Calculated properties

According to r2SCAN on HSE06 geometries, a vacancy of Mg in MgO in Fm-3m (charge +1, spin 3/2, about C2v symmetry, nucleus: Mg with 6 O at 2.06 to 2.13 Å, 2.12 Å from the atom with the most spin, mean of 2 alike) (remark: HSE06, which gave the structure, may spread the hole too far; the isotropic part lacks core polarization) has a ²⁵Mg isotropic hyperfine coupling constant of 1.21 MHz and an axial component b of the ²⁵Mg hyperfine tensor (A∥ = A_iso + 2b) of 0.05 MHz.